GaBNAs [P-6m2] was studied in SevenNet-0+D3(BJ) (machine-learned potential) (remark: doubtful: it relaxed to a cell whose proportions differ from the given one's by over 8%), where its heat of formation equals 0.18 eV/atom.
Within DFT-HSE06, SrPd2SnP [I4mm] is found to have a compression modulus of 88 GPa.
RbLiZnSe2 [I-4m2] was studied in DFT-HSE06, where its calculated energy band gap equals 2.94 eV.
Within DFT-PBEsol, Au3SnBiSb [Cmcm] (remark: doubtful: the cell and its end members may not have kept one structure) is found to have an E_mix (ref. Au3SnSb2 and Au3SnBi2, both I4/mmm) of 4.736 meV per atom.
Na4HgP2 [R-3m] was studied in DFT-r2SCAN, where its heat of formation equals -0.47 eV/atom.
Within DFT-r2SCAN, AgZn2Al [I-4m2] is found to have a phonon-limited basal-plane resistivity at 300 K of 7.912 micro-ohm cm, a c-axis resistivity due to electron-phonon scattering at 300 K of 9.725 micro-ohm cm, a total EPC strength λ of 0.574 and an electron mean free path at 300 K of 10.11 nm.
Within DFT-HSE06, In2Al2GaN4As [Imm2] is found to have a DOS within ~0.2 eV of E_F of 0.021 states/eV per atom.
CaGa2SiP3N [Cm] was studied in DFT-r2SCAN, where its calculated energy band gap equals 0.73 eV.